Simulation summary

Ru(0001) surface with a 1/4 ML p(2×2) oxygen adlayer in hcp hollow sites, surface Ru atom (bonded to 9 Ru, and to S of the adsorbate; 0.9 Å below the adsorbate-free surface's top heavy atom) beside reacted SF4 (split into F3S (on Ru) and F (on Ru)), at a coverage of 0.99/nm² | r2SCAN on r2SCAN+rVV10 geometries (remark: other products may be lower) | ground-state QTAIM charge of Ru: 0.01 e | q_Bader(Ru) with the core hole (hole charge included): -0.29 e
bare RuAl(110) surface, surface Ru atom (bonded to 6 Al and 4 Ru, and to Cl and Mo of the adsorbate; 0.2 Å above the adsorbate-free surface's top heavy atom) beside reacted MoOCl4 (split into Cl3MoO (on Al and Ru) and Cl (on Al and Ru)), at a coverage of 1.00/nm² | r2SCAN on r2SCAN+rVV10 geometries (remark: other products may be lower) | ground-state QTAIM charge of Ru: -1.46 e | q_Bader(Ru) with the core hole (hole charge included): -1.35 e
Ru interstitial in a-Si4O5N2, in the +3 charge state, mean over the most stable site of each cell | r2SCAN (remark: a learned potential made the glass) | net Bader charge of Ru: 1.24 e | total magnetization: 2 μ_B
gold (Fm-3m), substitutional Ru solute on the Au site at a coherent (111) twin boundary | r2SCAN | Q_Bader(Ru), site nearest the fault plane: 0.45 e | d_min(Ru–X) at the site nearest the fault plane, X = any neighboring atom: 2.879 Å | QTAIM charge of Ru at a site remote from the fault: 0.46 e | shortest interatomic distance to Ru at a site far from the fault: 2.88 Å | relaxation volume at a bulk-like site far from the fault plane: -2.6 Å^3